## C3SnZr4(10-12) (P63/mmc)
GGA-PBEsol results
surface energy: 2.2 J/m²

## In3GaN4 (Pmn21), (100) surface
r2SCAN meta-GGA results
surface energy: 1.6 J/m²

## Cu9La3Ni2(1 2 3) (Immm), treated as non-magnetic
r2SCAN meta-GGA results
surface energy: 1.1 J/m²

## Cd2O7Ta2(3 3 1) (Fd-3m)
r2SCAN meta-GGA results
surface energy: 1.4 J/m²